Computed values

At the HSE06 level, the N_O-N_O complex in rutile SnO₂ in P4₂/mnm, #136 (charge -1, spin 1/2, about Cs symmetry, nucleus: Sn with 5 O at 2.05 to 2.08 Å and 1 N at 2.11 Å, 2.11 Å from the atom with the most spin, mean of 2 alike) (remark: the isotropic part lacks core polarization) shows a principal ¹¹⁹Sn hyperfine value (smallest in size) of 333 MHz, a principal ¹¹⁹Sn hyperfine value (middle in size) of 333 MHz and a principal ¹¹⁹Sn hyperfine value (largest in size) of 363 MHz.